Simulation summary

Q: What does HSE give for Cr_P× in LaCrP2O8 in P-3 (36-site supercell) (remark: doubtful)?
A: The calculated widest DOS gap near the Fermi level E_F is 2.437 eV.

Q: What does B3LYP give for Ga7Te10 in R32?
A: The calculated widest DOS gap near the Fermi level E_F is 1.994 eV and the calculated E_LUMO − E_HOMO is 1.994 eV.

Q: What does r2SCAN-L give for NaO2Br in P21/c?
A: The calculated widest DOS gap near the Fermi level E_F is 2.216 eV and the calculated E_LUMO − E_HOMO is 2.216 eV.

Task: estimate the r2SCAN0 result for I_At (4-fold site) in CsCaAt3 in Cmcm (I doping level: 8.33%).
Answer: calculated widest DOS gap near the Fermi level E_F 4.720 eV and calculated E_LUMO − E_HOMO 4.720 eV

Q: What does HSE give for PbBi2SnO6 in R-3?
A: The calculated widest DOS gap near the Fermi level E_F is 2.648 eV and the calculated E_LUMO − E_HOMO is 2.648 eV.

Q: What does HSE give for In2Al5P2As5 in Cm?
A: The calculated widest DOS gap near the Fermi level E_F is 1.722 eV and the calculated E_LUMO − E_HOMO is 1.722 eV.

Q: What does HSE give for ScSbO4 in C2/c?
A: The calculated widest DOS gap near the Fermi level E_F is 4.510 eV and the calculated E_LUMO − E_HOMO is 4.510 eV.

Task: estimate the HSE12s result for FrCoF3 in P63/mmc.
Answer: calculated widest DOS gap near the Fermi level E_F 5.420 eV, calculated E_LUMO − E_HOMO 5.420 eV and maximum site-projected spin moment 2.792 μB

Q: What does GGA-PBEsol give for O_F (site 2 of 6) in a sheet of ZnBi2F12 (O doping level: 2.78%) (remark: doubtful: the result may have an error that comes from the set-up or the analysis)?
A: The calculated widest DOS gap near the Fermi level E_F is 0.971 eV.

Task: estimate the WC result for a neutral Sr vacancy in Sr2HFCl2 in P-4m2 (24-atom cell) (remark: doubtful).
Answer: calculated widest DOS gap near the Fermi level E_F 1.979 eV

Q: What does HSE give for P substituting for Li in LiLa2FeO6 in R-3 (1 in 4) (remark: not the ground state; doubtful)?
A: The calculated widest DOS gap near the Fermi level E_F is 2.471 eV.

Task: estimate the r2SCAN+D3(BJ)-ATM result for lanthanum disilicate in C2/m.
Answer: calculated widest DOS gap near the Fermi level E_F 5.089 eV and calculated E_LUMO − E_HOMO 5.089 eV

Q: What does HSE give for a neutral Pb-on-S antisite in Pb2STe in R-3m (32-atom cell)?
A: The calculated widest DOS gap near the Fermi level E_F is 0.234 eV and the calculated E_LUMO − E_HOMO is 0.000 eV.

Task: estimate the HSE result for Pb_Sb in CsCaSbCl6 in P312 (Pb doping level: 16.7%) (remark: doubtful: the k-mesh, or the interpolation on it, may be too coarse).
Answer: calculated widest DOS gap near the Fermi level E_F 4.042 eV and calculated E_LUMO − E_HOMO 0.091 eV

Task: estimate the HSE result for Li_Zr in cubic zirconium(IV) nitride (1/12 substitution) (remark: doubtful).
Answer: calculated widest DOS gap near the Fermi level E_F 1.724 eV, total magnetic moment per cell 0.250 μB and maximum site-projected spin moment 0.032 μB
When undoped Zr3N4 (cubic Th3P4 type, I-43d) is measured, the band gap is 1.6 eV (direct; spectroscopy combined with theory, soft X-ray spectroscopy).

Task: estimate the HISS result for Hf_Ti (site 2 of 2) in Th2S3-type titanium(III) oxide (1/16 substitution).
Answer: calculated widest DOS gap near the Fermi level E_F 0.995 eV and calculated E_LUMO − E_HOMO 0.995 eV
In experiments on undoped Ti2O3 (corundum, R-3c), the band gap is 0.2 eV (298 K).

Task: estimate the r²SCAN result for Ga_Al× (site 2 of 2) in GaAlSb2 in C222 (24-site supercell).
Answer: calculated widest DOS gap near the Fermi level E_F 0.910 eV and calculated E_LUMO − E_HOMO 0.910 eV

Q: What does HSE give for Be_Ni in spinel nickel germanate (1/8 substitution)?
A: The calculated widest DOS gap near the Fermi level E_F is 3.691 eV, the calculated E_LUMO − E_HOMO is 3.691 eV, the total magnetic moment per cell is 14 μB and the maximum site-projected spin moment is 1.733 μB.

Q: What does GGA-PBEsol give for Be_Al (site 2 of 2) in Ga2AlAs3 in P3m1 (1/6 substitution)?
A: The calculated widest DOS gap near the Fermi level E_F is 0.772 eV and the calculated E_LUMO − E_HOMO is 0.000 eV.

Q: What does DD-RSH-CAM give for V_At× (next to 3 K and 3 Rb) in Rb2KAt3 in P-3m1 (24-site supercell)?
A: The calculated widest DOS gap near the Fermi level E_F is 3.471 eV, the calculated E_LUMO − E_HOMO is 1.205 eV, the total magnetic moment per cell is 0.999 μB and the maximum site-projected spin moment is 0.009 μB.

Task: estimate the LAK result for Cd substituting for Ga (next to 3 As and 1 P) in Ga2Al5P5As2 in Cm (25% Cd).
Answer: calculated widest DOS gap near the Fermi level E_F 1.587 eV and calculated E_LUMO − E_HOMO 0.000 eV

Q: What does r2SCAN0 give for Te substituting for Br (23-fold site) in Sr7H12Br2 in P-6 (1 in 4)?
A: The calculated widest DOS gap near the Fermi level E_F is 4.451 eV, the calculated E_LUMO − E_HOMO is 0.000 eV, the total magnetic moment per cell is 1 μB and the maximum site-projected spin moment is 0.512 μB.

Task: estimate the HSEsol result for vanadium substituting for Mg in rock-salt magnesium selenide in Fm-3m (1/16 substitution).
Answer: calculated widest DOS gap near the Fermi level E_F 2.320 eV, calculated E_LUMO − E_HOMO 2.320 eV, total magnetic moment per cell 3 μB and maximum site-projected spin moment 2.653 μB
Experimentally, undoped MgSe (zinc blende, F-43m) has a band gap of 4.05 eV (300 K).

Task: estimate the HSE result for Se substituting for O in Sr4IrO6 in R-3c (1 in 24) (remark: doubtful: the cell isn't fully relaxed).
Answer: calculated widest DOS gap near the Fermi level E_F 1.627 eV, calculated E_LUMO − E_HOMO 1.389 eV, total magnetic moment per cell 4 μB and maximum site-projected spin moment 0.591 μB